[RPBE on r²SCAN geometries] TiSi2 (titanium disilicide) (Cmcm, orthorhombic), migration of the cobalt interstitial, axes a < c < b (remark: not checked against measurements): energy barrier for migration parallel to [100] = 3.49 eV, upper bound on the migration barrier within the (010) plane = 3.64 eV, Em (3D), upper bound = 3.65 eV, highest saddle-point energy along the Co diffusion path relative to bulk Co = 3.14 eV
[RPBE] diffusion of the interstitial F in bulk tetragonal MoSi2 (remark: the same calculation in r2SCAN missed its lab check): migration energy barrier = 0.29 eV
[PBEsol on r²SCAN geometries] Mo3Si (Pm-3n), Ta migration by the vacancy mechanism, on Mo's site, paired with a vacancy of Mo (remark: not checked against measurements; an upper bound; activation energies built on it missed their lab check): energy barrier for migration parallel to [100] = 3.39 eV, Em (3D), upper bound = 3.64 eV, peak energy of the highest impurity–vacancy exchange step, measured from the most strongly bound impurity–vacancy pair = 0.89 eV
[RPBE on r²SCAN geometries] WSi2 (tungsten silicide) (I4/mmm, tetragonal), vacancy-mediated niobium diffusion, on W's site, paired with a vacancy of W (remark: not checked against measurements; a structure wasn't relaxed in its final electronic state; an upper bound; activation energies built on it missed their lab check): migration barrier within the (001) plane = 6.50 eV, Em (3D), upper bound = 9.26 eV, peak energy of the highest impurity–vacancy exchange step, measured from the most strongly bound impurity–vacancy pair = 5.95 eV
[hybrid DFT (HSE06)] zinc-blende gallium(III) arsenide, migration of the palladium interstitial, path: the lowest for long-range travel, charge 0 (remark: an unconfirmed saddle): Em = 0.08 eV
[DFT (r2SCAN)] W (Pm-3n), Zr migration by the vacancy mechanism, on W's site, paired with a vacancy of W (remark: not checked against measurements): energy barrier for migration parallel to [100] = 3.90 eV, Em (3D), upper bound = 4.03 eV, peak energy of the highest impurity–vacancy exchange step, measured from the most strongly bound impurity–vacancy pair = 0.20 eV, impurity–vacancy binding energy (positive if attractive) = 0.76 eV
[DFT (r2SCAN)] RuAl (ruthenium monoaluminide) (Pm-3m, cubic), vacancy-mediated lanthanum diffusion, on Al's site, paired with a vacancy of Al (remark: not checked against measurements; a structure wasn't relaxed in its final electronic state; an upper bound; activation energies built on it missed their lab check): 3D migration barrier = 3.96 eV, peak energy of the highest impurity–vacancy exchange step, measured from the most strongly bound impurity–vacancy pair = 1.82 eV
[RPBE on r²SCAN geometries] TiN (titanium mononitride) (Fm-3m, cubic), vacancy-mediated iridium diffusion, on N's site, paired with a vacancy of N (remark: not checked against measurements; activation energies built on it missed their lab check): 3D migration barrier = 2.81 eV, peak energy of the highest impurity–vacancy exchange step, measured from the most strongly bound impurity–vacancy pair = 1.03 eV
[DFT-PBEsol] diffusion of the interstitial O along the coincidence interface of Si-terminated NiSi2(111) with Si-terminated 3C-SiC(111), matched at 9:13 surface cells, rotated by 13.9°, SiC strained by 2.9% and 2.9% (remark: the same calculation in r2SCAN missed its lab check; an idealized interface): migration activation energy Ea,m parallel to [-101] = 1.68 eV, migration activation energy Ea,m parallel to [1-21] = 1.68 eV, lowest-direction migration energy relative to bulk = 0.93 eV, migration barrier in the easiest direction minus the bulk's, plus the segregation energy = -1.10 eV
[DFT-PBEsol] B1 tantalum monocarbide, migration of the fluorine interstitial, path: the lowest for long-range travel (remark: not checked against measurements): Em = 1.29 eV, migration volume (positive if pressure raises the barrier) = 1.2 Å³, rate of change of the diffusion barrier with equibiaxial tensile strain in the (001) plane = -42 meV/%, slope of the hopping barrier versus tensile strain for uniaxial loading along [100] = -18 meV/%
[RPBE on r²SCAN geometries] Ni2Al3 (P-3m1, trigonal), vacancy-mediated rhenium diffusion, on Al's site, paired with a vacancy of Al (remark: not checked against measurements; activation energies built on it missed their lab check): migration barrier within the (001) plane = 1.33 eV, Em (3D), upper bound = 1.60 eV, peak energy of the highest impurity–vacancy exchange step, measured from the most strongly bound impurity–vacancy pair = 1.33 eV
[DFT (r2SCAN)] diffusion of the pair of substitutional Cu and a vacancy on Ni sites along the Σ5 (310)[001] symmetric tilt grain boundary in CsCl-type NiAl (remark: not checked against measurements; a lower path may exist): migration activation energy Ea,m parallel to [001] = 1.37 eV, migration activation energy Ea,m parallel to [1-30] = 3.02 eV, lowest-direction migration energy relative to bulk = -1.45 eV, migration barrier in the easiest direction minus the bulk's, plus the segregation energy = -1.87 eV
[PBEsol on r²SCAN geometries] TaN (tantalum mononitride) (P-62m, hexagonal), migration of the gold interstitial (remark: not checked against measurements): energy barrier for migration parallel to [001] = 3.23 eV, Em (3D), upper bound = 3.70 eV, ΔE (true interstitial − most stable form, on a host atom's site) = 0.77 eV, activation energy for migration as a true interstitial, with no stop on a host atom's site = 2.93 eV
[DFT (r2SCAN)] diffusion of the interstitial C along the coincidence interface of RuAl(110) with Ti-terminated TiN(111), matched at 13:21 surface cells, rotated by 11.3°, TiN strained by 1.7% and -1.2% (remark: this method missed its lab check; an idealized interface): migration activation energy Ea,m parallel to [001] = 2.47 eV, migration activation energy Ea,m parallel to [1-10] = 2.47 eV, lowest-direction migration energy relative to bulk = 0.76 eV, migration barrier in the easiest direction minus the bulk's, plus the segregation energy = -0.97 eV
[PBEsol on r²SCAN geometries] W2C (tungsten semicarbide) (P-31m, trigonal), migration of the platinum interstitial (remark: not checked against measurements): migration barrier within the (001) plane = 1.63 eV, 3D migration barrier = 2.86 eV, highest saddle-point energy along the Pt diffusion path relative to bulk Pt = 6.15 eV
[DFT-PBEsol] diffusion of the interstitial N along the Σ11 (113)[1-10] symmetric tilt grain boundary in L12 Al3Sc (remark: not checked against measurements): migration activation energy Ea,m parallel to [1-10] = 1.08 eV, migration activation energy Ea,m parallel to [33-2] = 1.57 eV, lowest-direction migration energy relative to bulk = -0.02 eV, migration barrier in the easiest direction minus the bulk's, plus the segregation energy = -0.58 eV